formula & case & theory & remark & harmonic vibrational frequency [cm^-1] \\
\hline
hydroxylated α-cristobalite SiO$_{2}$(101) (single silanols, 4.9 OH/nm²) & band of the O-H stretch of OH bonded to Hf (the highest in wavenumber of 3 such; one mode per cell) at the reacting site after the step O-Hf(NEtMe)(OH)2* + H2O → O-Hf(OH)3* + HNEtMe (earlier: Hf(NEtMe)4 binds at O-H and loses NEtMe as HNEtMe, then H2O replaces the grafted group's NEtMe with OH, releasing HNEtMe (twice)), cell covering 1.6 square nanometres & DFT (PBEsol) & such values missed their lab check in r2SCAN+rVV10; the product may have lower forms & 3825 \\